Calculated properties

Task: estimate the PBEsol on HSE06 geometries result for a pair made of substitutional Al and a Cr interstitial defect (Al_Si–Cr_i) in diamond cubic Si (charge +1, spin 2, about Cs symmetry, nucleus: Cr with 1 Al at 2.48 Å and 9 Si at 2.53 to 2.83 Å, part of the defect and with the most spin) (remark: not checked against measurements).
Answer: ⁵³Cr quadrupole coupling constant 9.53 MHz